Calculated properties

Sr2Zn3Al2 (C2/m) | r2SCAN | energy width ΔE of the hyperbolic window 0.00 eV | ⟨ε2^inter⟩ (800–2500 nm) 37
Ca-Mg-Ag compound Ca₂Mg₃Ag₄ (Cmce) | r2SCAN | energy width ΔE of the hyperbolic window 0.00 eV | ⟨ε2^inter⟩ (800–2500 nm) 44
palladium gold antimonide (Pd₆AuSb) (P6̄m2) | r2SCAN | energy width ΔE of the hyperbolic window 0.00 eV | ⟨ε2^inter⟩ (800–2500 nm) 62
iron cobalt boride (Fe₂CoB₂) (Immm) | r2SCAN | energy width ΔE of the hyperbolic window 0.00 eV | ⟨ε2^inter⟩ (800–2500 nm) 34
palladium bismuth arsenide (Pd₂BiAs) (R3̄m) | r2SCAN | energy width ΔE of the hyperbolic window 0.00 eV | ⟨ε2^inter⟩ (800–2500 nm) 35
Ca-Zn-Sn compound Ca₃Zn₂Sn (Cmmm) | r2SCAN | energy width ΔE of the hyperbolic window 0.00 eV | ⟨ε2^inter⟩ (800–2500 nm) 17
In14GaBi (P4/mmm) | r2SCAN | energy width ΔE of the hyperbolic window 0.00 eV | ⟨ε2^inter⟩ (800–2500 nm) 66
Sr-Ag-Au-In compound SrAgAuIn (R3m) | r2SCAN | energy width ΔE of the hyperbolic window 0.00 eV | ⟨ε2^inter⟩ (800–2500 nm) 25
Sr-Ag-Sn compound Sr₂AgSn (P4/mmm) | r2SCAN | energy width ΔE of the hyperbolic window 0.01 eV | ⟨ε2^inter⟩ (800–2500 nm) 26
Pr-Ni-In compound PrNi₂In (Pmma) | r2SCAN | energy width ΔE of the hyperbolic window 0.00 eV | ⟨ε2^inter⟩ (800–2500 nm) 44
Cu-Ir-In compound Cu₂IrIn (P4/mmm) | r2SCAN | energy width ΔE of the hyperbolic window 0.00 eV | ⟨ε2^inter⟩ (800–2500 nm) 29
Fe-Co compound Fe₃Co (R3̄m) | r2SCAN | energy width ΔE of the hyperbolic window 0.00 eV | ⟨ε2^inter⟩ (800–2500 nm) 27